Calculated properties

Compound	System	Functional	Remark	Ti 2p core-level shift (CLS) referenced to the same atom in the defect-free cell [eV]
orthorhombic Hf0.5Zr0.5O2 between TiN(111) electrodes with 5.6 more O per nm²	Ti atom (bonded to 4 N at 2.08 to 2.12 Å and 2 O at 2.17 to 2.41 Å; bonded to the added N; in the electrode's outer plane that the polarization points away from) at N on O's site (1.3 Å outside the electrode's outer plane that the polarization points away from) in a stack	LAK ΔSCF on r²SCAN geometries	atoms' shifts narrowly missed their lab check; one small model of the interface; the oxide has a head-to-head domain wall	0.02